{"formula": "the gas-phase dissociative ionization e⁻ + ZnF(acac) → Zn(acac)⁺ + F + 2 e⁻", "case": "acac: acetylacetonato", "xc": "PBE0-D3(BJ)//ωB97X-D3(BJ)", "remark": "not checked against measurements", "reaction threshold energy from thermochemistry at 0 K [eV]": 11.99}
{"formula": "Si* + MoF6* → SiF* + MoF5* on Si-terminated Mo3Si(110)", "xc": "rev-vdW-DF2", "remark": "this method puts whole depositions too far uphill", "ΔE of reaction with adsorbates at infinite separation [eV]": -1.22}
{"formula": "reaction MoCp(CO)2(NO)* → MoCp(CO)2* + NO* on Mo(321)", "xc": "optB88-vdW//rev-vdW-DF2", "remark": "the same calculation in rev-vdW-DF2 missed its lab check; it probably has a faster way to split; only an estimate, as no saddle converged", "activation barrier relative to the adsorbed reactant [eV]": 0.60, "apparent activation barrier, referenced to the gas-phase reactant [eV]": -5.46}
{"formula": "(111)-oriented TiN with one NH on every N site of the next growth layer", "case": "O atom (in ClMoO2; bonded to Mo; accepting 2 H bonds from N; one of 2 alike) of the adsorbed product of the step N-H* + MoO2Cl2 → N-MoO2Cl* + HCl, at a coverage of 1.08/nm²", "xc": "r²SCAN+rVV10", "remark": "an idealized termination; the product may have lower forms", "r(O-Mo) [Å]": 1.71, "shortest d(H···A) of the accepted N–H···A hydrogen bonds [Å]": 2.19, "height along the surface normal, measured from the adsorbate-free slab's topmost heavy atom [Å]": 2.5}